When gaseous FeI2(CO)⁺ (quartet, rearranged, cation of: carbonyldiiodoiron) is calculated with B2GP-PLYP-D3(BJ)//ωB97X-D3(BJ), the electronic energy of the sextet state with respect to the quartet state is 0.11 eV.

When gaseous Cr(acac)2⁻ (quartet, anion of: bis(acetylacetonato)chromium) is calculated with B2GP-PLYP-D3(BJ)//ωB97X-D3(BJ), the electronic energy of the sextet state with respect to the quartet state is 0.24 eV.

We ran B2GP-PLYP-D3(BJ)//ωB97X-D3(BJ) on gaseous WCp (name: (cyclopentadienyl)tungsten) (remark: a ground state's spin is unsure; a structure keeps a stray imaginary mode) and found that its electronic energy of the sextet state with respect to the quartet state is 0.23 eV.

We ran ωB97M-V//ωB97X-D3(BJ) on gaseous ReO (name: rhenium monoxide) (remark: a ground state's spin is unsure; lacks the spin-orbit correction) and found that its electronic energy of the sextet state with respect to the quartet state is 0.22 eV.

We ran PBE0-D3(BJ)//ωB97X-D3(BJ) on gaseous WFCl⁻ (quartet, anion of: chlorofluorotungsten) (remark: a ground state's spin is unsure) and found that its electronic energy of the sextet state with respect to the quartet state is 0.07 eV.

When gaseous Mo(PF3)⁻ (quartet, anion of: (trifluorophosphine)molybdenum) is calculated with B2GP-PLYP-D3(BJ)//ωB97X-D3(BJ) (remark: a ground state's spin is unsure), the electronic energy of the sextet state with respect to the quartet state is 0.04 eV.

We ran PBE0-D3(BJ)//ωB97X-D3(BJ) on gaseous Mn(MeCp)(CO)2⁺ (quartet, cation of: dicarbonyl(methylcyclopentadienyl)manganese) and found that its electronic energy of the sextet state with respect to the quartet state is 0.32 eV.

When gaseous WCl2⁻ (quartet, anion of: tungsten dichloride) is calculated with PBE0-D3(BJ)//ωB97X-D3(BJ) (remark: a ground state's spin is unsure), the electronic energy of the sextet state with respect to the quartet state is -0.32 eV.

We ran B2GP-PLYP-D3(BJ)//ωB97X-D3(BJ) on gaseous RuCl2Br (name: bromodichlororuthenium) and found that its electronic energy of the sextet state with respect to the quartet state is 0.39 eV and its electronic spin-state splitting E_doublet − E_quartet is 0.49 eV.

When gaseous FeCpCl⁺ (quartet, cation of: chloro(cyclopentadienyl)iron) is calculated with PBE0-D3(BJ)//ωB97X-D3(BJ) (remark: a ground state's spin is unsure), the electronic energy of the sextet state with respect to the quartet state is -0.06 eV and the electronic spin-state splitting E_doublet − E_quartet is 0.53 eV.

We ran ωB97M-V//ωB97X-D3(BJ) on gaseous ReH3⁻ (quartet, anion of: rhenium trihydride) (remark: the ion may have a lower form) and found that its electronic energy of the sextet state with respect to the quartet state is 0.26 eV.

We ran ωB97M-V//ωB97X-D3(BJ) on gaseous RuCl4⁻ (quartet, anion of: ruthenium tetrachloride) and found that its electronic energy of the sextet state with respect to the quartet state is 0.25 eV and its electronic spin-state splitting E_doublet − E_quartet is 0.40 eV.

We ran ωB97M-V//ωB97X-D3(BJ) on gaseous CoOBr2 (name: dibromooxocobalt) and found that its electronic energy of the sextet state with respect to the quartet state is 0.27 eV.

When gaseous RuClBr⁺ (quartet, cation of: bromochlororuthenium) is calculated with ωB97M-V//ωB97X-D3(BJ), the electronic energy of the sextet state with respect to the quartet state is 0.17 eV.

When gaseous RuF2⁺ (quartet, cation of: ruthenium difluoride) is calculated with PBE0-D3(BJ)//ωB97X-D3(BJ), the electronic energy of the sextet state with respect to the quartet state is 0.23 eV.

When gaseous FeOF2⁺ (quartet, cation of: difluorooxoiron) is calculated with ωB97M-V//ωB97X-D3(BJ) (remark: a ground state's spin is unsure; spin-contaminated), the electronic energy of the sextet state with respect to the quartet state is 0.29 eV.

We ran B2GP-PLYP-D3(BJ)//ωB97X-D3(BJ) on gaseous CrBr2⁺ (quartet, cation of: chromium dibromide) (remark: spin-contaminated) and found that its electronic energy of the sextet state with respect to the quartet state is 0.51 eV.

When gaseous RuFCl⁺ (quartet, cation of: chlorofluororuthenium) is calculated with PBE0-D3(BJ)//ωB97X-D3(BJ), the electronic energy of the sextet state with respect to the quartet state is 0.04 eV.

We ran r2SCAN-D4//ωB97X-D3(BJ) on gaseous Mo(CNMe)⁻ (quartet, anion of: (methyl isocyanide)molybdenum) and found that its electronic energy of the sextet state with respect to the quartet state is 0.08 eV.

We ran r2SCAN-D4//ωB97X-D3(BJ) on gaseous MoCl2(NCMe)2⁻ (quartet, anion of: bis(acetonitrile)dichloromolybdenum) (remark: a ground state's spin is unsure; the ion is at best metastable) and found that its electronic energy of the sextet state with respect to the quartet state is 0.33 eV.

When gaseous Mo(NtBu)⁻ (quartet, anion of: (tert-butylimido)molybdenum) is calculated with PBE0-D3(BJ)//ωB97X-D3(BJ), the electronic energy of the sextet state with respect to the quartet state is 0.10 eV.